Calculated properties

formula; space group; system; method; result; expt.
monoclinic Zn₃TeSe₂; No. 9; point defect Hᵢ; the study of a defect (r2SCAN+rVV10, against HSE06's band edges); ΔHf of the defect at EF = E_VBM + Eg/2 in its most favorable growth limit 2.18 eV; -
AuCu3-type In₃Y; No. 221; -; r2SCAN+rVV10; "Wulff shape elongation 1; flatness of the minimum-surface-energy crystal shape 1; ⟨γ⟩_Wulff 0.915 J m-2; ΔEf (5 nm particle) -0.368 eV per atom; sphericity of the equilibrium crystal shape 0.93"; -
orthorhombic ZnBaGeSe₄; No. 40; -; r2SCAN+rVV10; compression modulus 32 GPa; -
orthorhombic Ir₂Sc₃Ge₃; No. 63; -; r2SCAN; "theoretical density 8.63 g/cm3; energy relative to competing phases 36 meV per atom; atomisation energy per atom 5.71 eV per atom; total DOS at the Fermi energy 0.36 per eV per atom"; -
SbS2; C2/m; -; r2SCAN; clamped-ion permittivity ε∞ computed with the r2SCAN functional 10.68; -
VCoSn4; I422; -; r2SCAN; "largest local moment 1.64 μB; Js 0.00 T; magnitude of the spin polarisation of the Fermi-level density of states 0.00 %; energy advantage of parallel spin alignment over the best alternative arrangement -17 meV per magnetic atom"; -
orthorhombic ZrCuCsSe₃; No. 63; -; DD-r2SCANH with spin-orbit coupling; minimum direct energy gap less the fundamental gap with the dielectric-dependent hybrid DD-r²SCANH 0.00 eV; -
tetragonal MgCu₂O₄; No. 141; (001) surface; the study of adsorption in HSE06+D4 (starting from r2SCAN's structures); ΔE_ads(OH) at the HSE06-D4 level 1.75 eV; -
LaAsO3; P21/m; (101) surface; r2SCAN; specific surface energy 0.51 J m-2; -
orthorhombic Ga₂SrTe₂Se₂; No. 66; -; r2SCAN+rVV10; compression modulus 32 GPa; -
monoclinic MnCa₅O₆; No. 12; -; r2SCAN+U; compression modulus 122 GPa; -
cubic SnPdMg; No. 216; -; r2SCAN; "theoretical density 6.63 g/cm3; energy relative to competing phases -6 meV per atom; atomisation energy per atom 3.57 eV per atom; total DOS at the Fermi energy 0.42 per eV per atom"; -
monoclinic SnAg₂Te₃; No. 9; (110) surface; r2SCAN+rVV10; specific surface energy 0.41 J m-2; -
inverse trirutile WCr₂O₆; -; start: r²SCAN; G0W0 from r2SCAN; "G0W0 quasiparticle band gap (r2SCAN starting point) 2.03 eV; G0W0/r2SCAN lowest spin-allowed direct bandgap 2.24 eV; spin splitting of the conduction band edge (r2SCAN+G0W0) 0.00 eV; spin splitting ΔE_VBM (G₀W₀/r²SCAN) 0.00 eV"; -
tetragonal Zn₁₁Ba; No. 141; (001) surface; r2SCAN; specific surface energy 1.00 J m-2; -
orthorhombic AgCu₄Ca; No. 65; point defect V_Cu⁰, under copper-rich conditions; r2SCAN; formation energy E_f 0.77 eV; -
monoclinic HgCu₂GeTe₃S; No. 8; (20-1) surface; r2SCAN+rVV10; specific surface energy 0.48 J m-2; -
beta-trilithium arsenate; -; -; PBE0; computed Eg 7.30 eV; -
cubic AgTe₃; No. 229; (100) surface; r2SCAN; r²SCAN adsorption energy E_ads of molecularly adsorbed H₂O -0.28 eV; -
Y2ZrN; Immm; -; r2SCAN+rVV10, from the elastic constants; "compressional wave speed in the polycrystal 4.83 km/s; shear-wave speed in the polycrystal 2.40 km/s; elastic Debye temperature 258 K"; -
monoclinic CoNa₄O₃; No. 9; -; r2SCAN+U; heat of formation -1.42 eV per atom; -
orthorhombic Sc₃AsS₂; No. 71; -; r2SCAN+rVV10; "G 64 GPa; modulus of elasticity in tension 159 GPa"; -
breyite (CaSiO3); P-1; -; r2SCAN; heat of formation -3.26 eV per atom; formation enthalpy -1630 kJ/mol (wollastonite, 298 K)
trigonal Al₄HfC₄; No. 164; -; revTPSS; net magnetization 0.00 μB per atom; -
Cd2InBi5; Cm; -; r2SCAN+rVV10; "theoretical density 9.46 g/cm3; energy relative to competing phases 89 meV per atom; atomisation energy per atom 2.18 eV per atom; total DOS at the Fermi energy 0.38 per eV per atom"; -
rhombohedral Pd₂Te₃; No. 166; (0001) surface; r2SCAN+rVV10; WF 4.87 eV; -
orthorhombic In₂₀Au₃MnSe₃₂; No. 42; -; HSE06; computed Eg 0.00 eV; -
Ni9Ge4B2; I-42m; (001) surface, no spin; r2SCAN; specific surface energy 1.40 J m-2; -
monoclinic GaHf₂Ge; No. 11; -; r2SCAN; heat of formation -0.71 eV per atom; -
trigonal CrVGeC; No. 164; treated as non-magnetic; r2SCAN; volume 11.4 A^3/atom; -
monoclinic Pt₅Pd₅Ti₂; No. 12; point defect V_Pd⁰; r2SCAN; change in net spin moment caused by a single vacancy 0.00 μB; -
Ga2SeO6; P42/mnm; -; r2SCAN+rVV10; heat of formation -1.45 eV per atom; -